First-principles data

BaOs2Ir2B4 (P-4) by r²SCAN → G 121 GPa, Young's modulus 310 GPa